formula; system; theory; remark; result
amorphous ternary oxide containing indium and zinc in a mole ratio of 5 to 1; O atom (bonded to 4 In at 2.10 to 2.49 Å), defect-free, melt-quenched sample 6; r2SCAN meta-GGA; "such values missed their lab check; a learned potential made the glass"; "oxygen-17 quadrupolar coupling C_Q -3.11 MHz; electric-field-gradient (EFG) asymmetry η 0.76"
amorphous ternary oxide containing indium and zinc in a mole ratio of 1 to 3; "O atom (bonded to 4 Zn; 3.56 Å from the defect) at interstitial H (charge -1; as a hydroxyl; nearest metals Zn at 2.2 Å, Zn at 2.4 Å, Zn at 2.5 Å, Zn at 2.5 Å and Zn at 2.6 Å)"; HSE06 on r2SCAN geometries; "such values missed their lab check; a learned potential made the glass; it may ionize in a larger cell; metals trap two of the electrons, and in HSE06 such forms are almost never as stable as charge +1"; oxygen-17 quadrupolar coupling C_Q 3.58 MHz
amorphous ternary oxide containing indium and gallium in a mole ratio of 1 to 5; O atom (bonded to 3 Ga at 1.83 to 2.04 Å) (the higher in coupling of 2 such), defect-free, melt-quenched sample 3; HSE06 on r2SCAN geometries; "such values missed their lab check; a learned potential made the glass"; oxygen-17 quadrupolar coupling C_Q 6.20 MHz
amorphous Ga-Zn oxide (Ga:Zn = 2:1); "O atom (bonded to 2 Ga and 1 Zn; 2.94 Å from the defect) at an O vacancy (charge 0; the missing O was bonded to 2 Ga and 1 Zn; nearest metals Ga at 1.4 Å, Ga at 1.5 Å, Zn at 2.1 Å, Zn at 3.1 Å and Ga at 3.1 Å)"; r2SCAN meta-GGA; "such values missed their lab check; a learned potential made the glass"; "oxygen-17 quadrupolar coupling C_Q 4.34 MHz; electric-field-gradient (EFG) asymmetry η 0.59"
amorphous In-Ga oxide (In:Ga = 1:2); "O atom (bonded to 1 In and 2 Ga; to 2 In and 2 Ga without the defect; 3.63 Å from the defect) at an O vacancy holding one H (charge -1; as H on metal; the missing O was bonded to 1 In and 3 Ga; nearest metals Ga at 1.7 Å, Ga at 1.9 Å, Ga at 2.2 Å, In at 2.5 Å and Ga at 3.4 Å)"; HSE06 on r2SCAN geometries; "such values missed their lab check; a learned potential made the glass; it may ionize in a larger cell; metals trap two of the electrons, and in HSE06 such forms are almost never as stable as charge +1"; oxygen-17 quadrupolar coupling C_Q 5.54 MHz
amorphous In-Ga-Zn-O (In:Ga:Zn = 1:3:6); "O atom (bonded to 2 Ga and 1 Zn; 3.75 Å from the defect) at interstitial H (charge -1; as a hydroxyl; nearest metals Zn at 2.4 Å, Zn at 2.4 Å, Ga at 2.6 Å, In at 2.7 Å and Ga at 3.0 Å)"; HSE06 on r2SCAN geometries; "such values missed their lab check; a learned potential made the glass; metals trap two of the electrons, and in HSE06 such forms are almost never as stable as charge +1; includes a lasting rearrangement of the glass"; oxygen-17 quadrupolar coupling C_Q 5.49 MHz
amorphous In-Ga-Zn-O (In:Ga:Zn = 1:4:1); O atom (bonded to 1 Ga and 3 Zn at 1.84 to 2.16 Å), defect-free, melt-quenched sample 8; r2SCAN meta-GGA; "such values missed their lab check; a learned potential made the glass; the sign means little, as η is near 1"; "oxygen-17 quadrupolar coupling C_Q -3.37 MHz; electric-field-gradient (EFG) asymmetry η 0.95"
amorphous In-Ga-Zn oxide (In:Ga:Zn = 5:1:6); "O atom (bonded to 2 In and 1 Zn; to 1 In, 1 Ga and 1 Zn without the defect; 2.05 Å from the defect) at an O vacancy with one H 3.2 Å away (charge -1; as H on metal; the missing O was bonded to 1 In, 1 Ga and 1 Zn; the metals nearest to the vacant site are In at 1.7 Å, In at 2.0 Å, In at 2.3 Å, Zn at 2.3 Å and Zn at 3.7 Å)"; LAK on r2SCAN geometries; "such values missed their lab check; a learned potential made the glass; the structure isn't a minimum in HSE06; metals trap two of the electrons, and in HSE06 such forms are almost never as stable as charge +1"; oxygen-17 quadrupolar coupling C_Q 3.55 MHz